Calculated properties

* ordered Cd$_{0.5}$Zn$_{0.5}$S$_{0.75}$Te$_{0.25}$ (space group #25), neutral Cd vacancy (next to 2 S and 2 Te), 32-atom cell, from the pure elements: GGA-PBE formation energy 1.80 eV
* CaF$_2$ (space group #139), neutral F interstitial, under +1.5% of biaxial strain in the (001) plane, 24-atom cell, Ca-rich: GGA-PBE (remark: doubtful: it includes the strain energy of another functional's geometry) formation energy 7.06 eV
* ScInN2 (space group P4/nmm), neutral Sc vacancy, 32-atom cell, from the pure elements: GGA-PBEsol formation energy 9.08 eV
* FeSi-type AuBe, neutral Au vacancy, 32-atom cell, Be-rich: GGA-PBEsol formation energy 1.26 eV
* PdNi (space group #187), neutral Ni vacancy, 36-atom cell, Ni-rich: SCAN (remark: doubtful: it includes the strain energy of another functional's geometry) formation energy -0.43 eV
* SiO$_2$ (space group #182), neutral O vacancy (site 1 of 2), 36-atom cell, O-rich: GGA-PBE formation energy 5.05 eV
* IrCo (space group R-3m), neutral Co-on-Ir antisite, under -1.5% of biaxial strain in the (0001) plane ({111} on the underlying cubic axes), 32-atom cell, Ir-rich: PW91 (remark: not the ground state; doubtful: it includes the strain energy of another functional's geometry) formation energy -0.30 eV
* AlB2-type HfB2 (space group P6/mmm), neutral H interstitial, 24-atom cell, Hf-rich: GGA-PBE (remark: doubtful: it includes the strain energy of another functional's geometry) formation energy 1.77 eV
* ordered Ta$_{0.5}$Nb$_{0.5}$P (space group #44), neutral P vacancy (next to 4 Nb and 2 Ta), 36-atom cell, from the pure elements: PET-OMat-S+D3(BJ) (machine-learned potential) formation energy 4.60 eV
* HfRu$_2$IrO$_8$ (space group #47), neutral O vacancy (next to 3 Ru), 24-atom cell, from the pure elements: GGA-PBE formation energy 3.61 eV
* AlAs, neutral As vacancy, 32-atom cell, As-rich: r²SCAN (remark: doubtful: it includes the strain energy of another functional's geometry) formation energy 4.90 eV
* MnMoO$_4$ (space group #13), neutral Li interstitial, 24-atom cell, from the pure elements: LDA (remark: not the ground state) formation energy -1.87 eV
* NaCuAs (space group P63/mmc), neutral Cu-on-Na antisite, 24-atom cell, from the pure elements: GGA-PBE formation energy 1.56 eV
* AuCuSnBi (space group #156), neutral antisite Sn on the Cu sublattice, 36-atom cell, from the pure elements: GGA-PBE formation energy 0.75 eV
* BaCd2CSe (space group P3m1), neutral Se-on-Cd antisite (7-fold site), under -1% of biaxial strain in the (0001) plane (on the ordered crystal's own axes), 30-atom cell, from the pure elements: GGA-PBE formation energy 0.27 eV
* paraelectric SbSI (space group #62), neutral antisite Sb on the S sublattice, 24-atom cell, from the pure elements: r²SCAN+rVV10 (remark: doubtful: it includes the strain energy of another functional's geometry) formation energy 1.84 eV
* delta-AuSn, neutral B interstitial, 32-atom cell, Au-rich: optB88-vdW (remark: doubtful: it includes the strain energy of another functional's geometry) formation energy 2.84 eV
* ScAgGe (space group #157), neutral Sc interstitial, 27-atom cell, from the pure elements: rev-vdW-DF2 (remark: doubtful: it includes the strain energy of another functional's geometry) formation energy 2.90 eV
* B6P (space group R-3m), neutral B vacancy (next to 6 B), 28-atom cell, P-rich: MACE-MPA-0 (machine-learned potential) formation energy 2.21 eV
* KCaCO$_3$F (space group #187), neutral Ca interstitial, 28-atom cell, from the pure elements: GGA-PBE formation energy 1.93 eV
* YSc$_5$N$_6$ (space group #164), neutral Sc vacancy (site 2 of 3), 36-atom cell, from the pure elements: MACE-MPA-0 (machine-learned potential) formation energy 8.08 eV
* NbPt$_2$Si$_3$ (space group #26), neutral Nb interstitial, 24-atom cell, from the pure elements: PET-OMAD-S (machine-learned potential) formation energy 2.72 eV
* MoGeSi (space group #107), neutral antisite Ge on the Si sublattice, 27-atom cell, from the pure elements: GGA-PBEsol formation energy 0.53 eV
* GeSi$_{11}$ (space group #25), neutral Si vacancy (site 6 of 7), 24-atom cell, Ge-rich: GGA-PBEsol formation energy 3.40 eV
* Bi$_3$SbSTe$_5$ (space group #1), neutral Bi vacancy (site 2 of 3), 30-atom cell, from the pure elements: vdW-DF-cx (remark: doubtful: it includes the strain energy of another functional's geometry) formation energy 1.83 eV
* HfNbN$_2$ (space group #156), neutral Nb vacancy, 36-atom cell, from the pure elements: GGA-PBE (remark: doubtful: it includes the strain energy of another functional's geometry) formation energy 2.61 eV
* Cd4Se3Te (space group P3m1), neutral Te vacancy, 32-atom cell, from the pure elements: revPBE+D3(BJ) (remark: doubtful: it includes the strain energy of another functional's geometry) formation energy 2.51 eV
* Ti (space group Fm-3m), neutral Ti vacancy, 36-atom cell, from the pure elements: r²SCAN formation energy 2.28 eV [observed: Ti (P63/mmc): vacancy formation energy = 1.27 eV]
* cubic perovskite CdCsF3, neutral copper interstitial, 40-atom simulation cell, with respect to the elemental phases: PET-OMat-S (machine-learned potential) formation energy 2.81 eV
* SnCdSeTe (space group #160), neutral antisite Sn on the Se sublattice, 28-atom cell, from the pure elements: PET-OMAD-S (machine-learned potential) formation energy 1.36 eV
* TaIrCo2 (space group P4/mmm), neutral Ir vacancy, 32-atom cell, from the pure elements: GGA-PBEsol formation energy 3.08 eV
* AuCrS2 (space group R-3m), neutral Cr vacancy, 32-atom cell, from the pure elements: SevenNet-l3i5 (machine-learned potential) formation energy 3.03 eV